Calculated properties

Q: What does transition-state theory on optB88-vdW//r²SCAN+rVV10 (no better than guessing on published processes) give for the initial uptake of tricarbonyl(1,3-cyclohexadiene)ruthenium after the inhibitor bis(dimethylamino)dimethylsilane (100 Pa; a full layer wherever it stays) on bare TiN(100) versus amorphous SiO2 with 4.1 OH per nm² (precursor at 10 Pa) (remark: r2SCAN+rVV10 missed its lab check on sticking probabilities; first steps on ideal surfaces, not a film's selectivity; one patch of a glass that a learned potential made; the limits are for a further step that takes 1 s or no time; the slab has a lower form; this approach missed its lab check on selectivity; uptake on SiO2 may be too high; uptake on TiN(100) is rough)?
A: The lower limit of lg(r_TiN(100)/r_SiO2) at 350 °C is 9.3 and the upper limit of the base-10 logarithm of the uptake rate on TiN(100) relative to SiO2 at 350 °C is 12.1.

Q: What does r²SCAN give for an O atom (bonded to 3 In and 1 Zn; 3.93 Å from the defect) at interstitial H (charge +1; as a hydroxyl; nearest metals In at 2.4 Å, In at 2.6 Å, In at 2.7 Å, Zn at 2.7 Å and In at 3.1 Å) in amorphous In-Ga-Zn oxide (In:Ga:Zn = 4:1:1) (remark: not checked against measurements; a learned potential made the glass; without the cell's charged background, about 0.2 eV higher per unit of positive charge; with the core hole its sign may differ)?
A: The initial-state ΔBE(O 1s) vs. the O mean in the defect-free film is -0.07 eV and the initial-state contribution to the O 1s binding energy shift, referenced to the same atom with no defect present is 0.21 eV.

Task: estimate the r²SCAN result for an In atom (bonded to 5 O; 2.88 Å from the defect) at an O vacancy (charge +2; the missing O was bonded to 3 In and 1 Zn; nearest metals In at 2.1 Å, Zn at 2.2 Å, In at 2.4 Å, In at 2.9 Å and Ga at 3.0 Å) in amorphous InGaZnO4 (remark: not checked against measurements; a learned potential made the glass; without the cell's charged background, about 0.2 eV higher per unit of positive charge; with the core hole its sign may differ).
Answer: initial-state ΔBE(In 1s) vs. the In mean in the defect-free film 0.51 eV and initial-state contribution to the In 1s binding energy shift, referenced to the same atom with no defect present 0.23 eV

Task: estimate the transition-state theory on RPBE//r²SCAN+rVV10 result for the reaction O-H* + O-InMe2* → (O)2InMe* + CH4 (later ligand exchange; following O-H* + InMe3 → O-InMe2* + CH4; the grafted In is bonded to one O and one OH of the surface) on hydroxylated rutile SnO2(110), with 4.7 terminal OH and 4.7 bridging OH per nm² (1.29 nm² cell) (remark: r2SCAN+rVV10 missed its lab check on barriers; sensitive to the slab's thickness).
Answer: log10(k/s⁻¹) at 100 °C -0.2, log10(k/s⁻¹) at 200 °C 2.7, log10(k/s⁻¹) at 300 °C 4.5 and log10(k/s⁻¹) at 400 °C 5.9

Task: estimate the DD-r²SCAN result for silicon replacing zirconium (Si_Zr) in monoclinic zirconium(IV) oxide (P2_1/c, no. 14) (net magnetization 1 μB (q = -1), 0 μB (q = -2)).
Answer: ΔQ (-1/-2) 1.73 amu^½ Å and largest atomic displacement between the -1 and -2 charge states 0.14 Å

Task: estimate the CCSD(T)//ωB97X-D3(BJ) result for the MoH2⁺ (rearranged) + O + 2e⁻ channel in the electron ionization of gas-phase Mo(O)H2 (remark: not checked against measurements; a large triples correction).
Answer: 0 K thermochemical threshold energy 13.58 eV

Q: What does scalar-relativistic ωB97M-V give for the arsenic–iodine neutral-atom pair in isolation (lowest-lying state found, measured from the free-atom dissociation limit) (remark: not checked against measurements)?
A: The E_int at R = 0.7 Å is 857.1 eV, the E_int at R = 0.8 Å is 522.3 eV, the E_int at R = 0.9 Å is 321.8 eV, the E_int at R = 1 Å is 204.5 eV, the E_int at R = 1.1 Å is 134.1 eV and the E_int at R = 1.2 Å is 89.79 eV.

Q: What does HSE06 (relaxed in HSE06) give for interstitial F in amorphous In-Ga-Zn oxide (In:Ga:Zn = 2:1:1) (at a site where it rests at charge -1 as a fluoride ion, with F bonded to In at 2.26 Å, In at 2.44 Å, In at 2.47 Å, Fermi level at the conduction band minimum, against ½F2) (remark: a learned potential made the glass; not checked against measurements; one site in one model)?
A: The E^f (q = -1) is -2.88 eV.

Q: What does r²SCAN ΔSCF on r²SCAN+rVV10 geometries give for a surface Rh atom (bonded to 9 Rh, and to Zn of the adsorbate; level with the adsorbate-free surface's top heavy atom; one of 3 alike) beside reacted ZnEt2 (split into C2H5Zn (on Rh) and C2H5 (on Rh)) on bare Rh(111) (coverage 1.01 per nm²) (remark: its lab check passed, but had no case like this; other products may be lower)?
A: The Rh 3d5/2 core-level binding energy (CLBE, Fermi-level reference, aligned to one measured peak) is 306.81 eV, the Rh 3d5/2 BE shift from the substrate signal is -0.41 eV, the initial-state Rh 3d5/2 chemical shift referenced to the substrate signal is -0.48 eV and the final-state relaxation term in BE(Rh 3d5/2) − BE(substrate Rh 3d5/2) is 0.07 eV.

Q: What does ωB97M-V//ωB97X-D3(BJ) give for the gas-phase dissociation GeMe3(tBu)⁺ → GeMe3⁺ + tBu (remark: not checked against measurements)?
A: The ΔE of dissociation at 0 K is 1.34 eV.

Task: estimate the HSE result for interstitial F in a stack of amorphous SiO2 between Mo(110) electrodes with 1.8 more O per nm² (1.7 Å from the electrode's outer plane at interface 1, 8.9×10¹³ per cm²) (remark: one site in one model; includes a wider rearrangement of the stack; not checked against measurements).
Answer: formation energy with the electron reservoir at the electrode Fermi level and F2 molecules as the atomic reservoir -4.16 eV

Task: estimate the r²SCAN+rVV10//rev-vdW-DF2 result for the surface reaction WOF4* + H* ⟶ WOF3* + HF* on the W(110) slab (remark: this method puts whole depositions too far uphill).
Answer: reaction energy with each species adsorbed separately 1.02 eV

Q: What does r²SCAN + Boltzmann transport with a constant mean free path give for Au3K2 (Immm, no. 71) (r2SCAN-relaxed structure, a < b < c) (remark: this method missed its lab check; a component's sign depends on the scattering that is assumed; so anisotropic that a polycrystal's value can lie far from the mean)?
A: The low-field ordinary Hall constant at 295 K for a field applied along the a direction (positive if hole-like) is -5.27 ×10⁻¹⁰ m³/C, the ordinary Hall coefficient R0 at 295 K in a weak field parallel to b (negative for electron-like carriers) is -6.14 ×10⁻¹⁰ m³/C, the low-field ordinary RH (295 K, H ∥ c) is 0.286 ×10⁻¹⁰ m³/C and the directionally averaged low-field Hall coefficient R0 at T = 295 K is -3.71 ×10⁻¹⁰ m³/C.

Task: estimate the ωB97M-V//r²SCAN+rVV10 result for adsorbed MoCl5 on a hydroxylated monoclinic HfO2(-111) slab with 2.3 terminal OH, 2.3 bridging OH and 2.3 H2O per square nanometre (adsorbed without dissociation, 0.76/nm²) (remark: not checked against measurements; partly dissociated, with a bond stretched by over 18%; a bond of the surface opens).
Answer: energy of adsorption, negative when adsorption is favorable -3.37 eV

Task: estimate the LAK + Boltzmann transport with a constant mean free path result for NbRh3 (Pm-3m) (r2SCAN structure) (remark: not checked against measurements).
Answer: transverse Lorentz-force magnetoresistance Δρ/ρ (mean over three axes, B × MFP = 100 T nm) 0.30 %, transverse Lorentz-force magnetoresistance Δρ/ρ (mean over three axes, B × MFP = 1000 T nm) 20 %, longitudinal orbital magnetoresistance Δρ/ρ at Bℓ = 100 T nm, averaged over three axes 0.049 % and longitudinal orbital magnetoresistance Δρ/ρ at Bℓ = 1000 T nm, averaged over three axes 0.98 %

Q: What does LDA give for wurtzite AlN with 16.7% Mg and 16.7% Zr on the cation sublattice ((0001) layer biaxially strained by +3%, one quasi-random Al32Mg8Zr8N48 structure, one polar domain) (remark: the same calculation in r2SCAN+rVV10 missed its lab check)?
A: The clamped-film piezoelectric coefficient d33,f along the film normal is 27.63 pm/V.

Q: What does HSE06 on r²SCAN geometries give for an In atom (bonded to 5 O; 3.77 Å from the defect) at an O vacancy holding two H (charge +2; as one H on metal and a hydroxyl; the missing O was bonded to 3 In; nearest metals In at 2.1 Å, In at 2.5 Å, Zn at 2.8 Å, In at 2.9 Å and Zn at 3.4 Å) in amorphous In-Ga-Zn-O (In:Ga:Zn = 4:2:3) (remark: such values missed their lab check, which had only other elements; a learned potential made the glass)?
A: The ¹¹⁵In quadrupole coupling C_Q (eQV_zz/h) is -251 MHz.

Q: What does r²SCAN+rVV10 give for Hf(OiPr)4 adsorbed on bare TiN(100) (adsorbed without dissociation, 0.56/nm²)?
A: The shortest interfacial O-Ti bond, adsorbate O to substrate Ti is 2.16 Å, the shortest interfacial Hf-N bond, adsorbate Hf to substrate N is 1.98 Å, the largest Hf-O bond length change upon adsorption is 0.157 Å and the largest C-O bond length change upon adsorption is 0.016 Å.

Task: estimate the GGA-PBEsol result for RhSnZr (P-62m, no. 189) (r2SCAN-relaxed structure).
Answer: areal ballistic conductance for transport normal to the (0001) plane 0.401 ×10¹⁵ S/m², areal ballistic conductance for transport normal to the (10-10) plane 0.0734 ×10¹⁵ S/m², areal ballistic conductance for transport normal to the (11-20) plane 0.0723 ×10¹⁵ S/m² and areal ballistic conductance for transport normal to the (10-11) plane 0.348 ×10¹⁵ S/m²

Task: estimate the PBEsol ΔSCF on r²SCAN+rVV10 geometries result for a C atom (bonded to H and 2 C, and to Cu of the surface; one of 2 alike) of intact adsorbed benzaldehyde on bare Cu(111) surface (θ = 1.14 nm⁻²) (remark: its lab check passed, but had no case like this).
Answer: C 1s core-level binding energy (CLBE, Fermi-level reference, aligned to one measured peak) 284.50 eV

Q: What does r²SCAN give for an O atom (of a hydroxyl; neighbours In at 2.20 Å (which has 6 O), In at 2.20 Å (4 O), In at 2.25 Å (6 O); H at 0.999 Å; 1.0 Å from the defect) at an O vacancy holding two H (charge +2; as one H on metal and a hydroxyl; the missing O was bonded to 2 In, 1 Ga and 1 Zn; nearest metals In at 2.0 Å, In at 2.2 Å, Ga at 2.2 Å, Zn at 2.9 Å and Ga at 3.4 Å) in amorphous In-Ga-Zn-O (In:Ga:Zn = 3:1:2) (remark: not checked against measurements; a learned potential made the glass; without the cell's charged background, about 0.2 eV higher per unit of positive charge; with the core hole its sign may differ)?
A: The initial-state ΔBE(O 1s) vs. the O mean in the defect-free film is 0.65 eV and the initial-state contribution to the O 1s binding energy shift, referenced to the same atom with no defect present is 1.52 eV.

Task: estimate the optB88-vdW//PBE0-D3(BJ) result for the gas-phase reaction PtF6 → PtF5 + F (remark: not checked against measurements; spin-orbit coupling is treated only roughly).
Answer: 298 K enthalpy of reaction 289.9 kJ/mol

Task: estimate the LAK on r²SCAN geometries result for a Ga atom (neighbours O at 1.89, 1.92, 2.02 and 2.04 Å; nearest metal Ga at 3.08 Å; 1.86 Å from the defect) with the most spin in its sphere at an O vacancy (charge +1; the missing O was bonded to 1 In and 2 Ga; nearest metals Ga at 1.9 Å, In at 2.2 Å, Ga at 2.4 Å, Ga at 3.4 Å and Ga at 3.7 Å) in non-crystalline In-Ga oxide of metal composition In:Ga = 1:5 (remark: a learned potential made the glass; this form is never the stable one in HSE06).
Answer: s-orbital spin population in the atom's PAW sphere 0.102 electrons, p-projected spin density integrated over the atomic PAW sphere 0.082 electrons and d spin density integrated over the atom's PAW sphere 0.009 electrons

Task: estimate the transition-state theory on r²SCAN+rVV10 result for the reaction N-H* + Ru(EtCp)(dmpd) → N-Ru(dmpd)* + EtCpH (Ru(EtCp)(dmpd) = (2,4-dimethylpentadienyl)(ethylcyclopentadienyl)ruthenium) on a-Si3N4 with 4.3 NH2/nm² and 4.3 NH/nm² (lateral cell area 1.16 nm², under 10 Pa of gas) (remark: this method missed its lab check on sticking probabilities; crowded by its periodic images; its edge-sharing tetrahedra may be unusually reactive; one patch of a glass that a learned potential made; the slab has a lower form; with estimated vibrations).
Answer: lg(A/s⁻¹) for the forward reaction of the adsorbed reactant, T = 250 °C 11.6 and log10 of the rate constant from the adsorbed state in s⁻¹ at 250 °C -7.0